First-principles data

Al$_{2}$In$_{2}$NAs$_{3}$ (P3m1) | PBEsol | V/N: 22 Å³ per atom
chalcopyrite-type CuPN$_{2}$, -0.8% biaxial strain in the (110) plane | r2SCAN+D3(BJ) | lowest Γ-point phonon frequency excluding acoustic modes (imaginary reported as negative): 118.5 cm^-1 | average ε$_{∞}$: 6.060 | long-wavelength refractive index n$_{∞}$ averaged over polarisation directions: 2.462